| Crystal | Space group | Case | Method | Distance from H to Al (the 2 nearest Al) [Å] | Distance from H to Al (the 3rd to 4th nearest Al) [Å] | Distance from H to P (the nearest P) [Å] | Distance from H to P (the 2nd to 5th nearest P) [Å] | Distance from H to P (the 6th nearest P) [Å] |
|---|---|---|---|---|---|---|---|---|
| zinc-blende AlP | F-43m | interstitial H, charge -1 | PBEsol | 2.01 | 2.34 | 2.75 | 2.81 | 2.88 |